Simulation summary

Formula & Space group & System & Theory & Formation energy from the elements [eV atom⁻¹] \\
\hline
KC$_{4}$Bi$_{2}$ & No. 11 & - & r²SCAN+rVV10 & -0.1 \\
VSr$_{3}$O$_{5}$ & No. 123 & - & r²SCAN+U & -3.0 \\
ordered AgTe$_{0.5}$S$_{1.5}$ & No. 9 & - & r²SCAN & -0.1 \\
NaK$_{2}$BP$_{2}$ & No. 12 & - & r²SCAN+rVV10 & -0.5 \\
CoO2H & C2/m & no spin & r²SCAN+rVV10 & -1.3 \\
Lu$_{2}$CSe & No. 194 & - & r²SCAN+rVV10 & -1.4 \\
La2CI2 & R-3m & - & r²SCAN+rVV10 & -1.1 \\
WCa$_{2}$PN$_{5}$ & No. 129 & - & r²SCAN & -1.0 \\